Calculated properties

diamond cubic Si (Fd-3m), Au on Si's site next to Se on Si's site, charge +1, spin 1, about C3v symmetry, nucleus: Au with 3 Si at 2.40 Å and 1 Se at 2.74 Å, part of the defect and with the most spin by DD-PBE0 on HSE06 geometries (remark: transition-metal guests' couplings missed their lab check; the ground state is unsure; the orbital term is left out, and may be large) → isotropic HFCC of gold-197 -39.4 MHz, ¹⁹⁷Au anisotropic hyperfine coupling b (A∥ = a + 2b) -10.4 MHz